polar o-phase (Pca21) ZrO2 (111) film with 5 layers of metal ions and vacuum on both sides, polar axis: c, adsorbed H2O: 1 per face, cell area: 46 Å²
functional: r2SCAN on r2SCAN+rVV10 geometries
remark: the same calculation in r2SCAN+rVV10 missed its lab check; includes the effect of the field from its faces' net charge; it may have no barrier to the lower form; only metastable
adsorption energy per H2O relative to the bare film (negative if favorable): -1.533 eV

polar o-phase (Pca21) HfO2 (001) film with 6 layers of metal ions and vacuum on both sides, Ps along c, 1 × (OH⁻ on the + face, H⁺ on the − face) adsorbed per cell of area 26 Å²
functional: PBEsol on r2SCAN+rVV10 geometries
remark: not checked against measurements; rough, as the bare film leaves this phase
ΔE per surface charge pair added by H2O uptake, vs. the bare slab (negative if favorable): -0.763 eV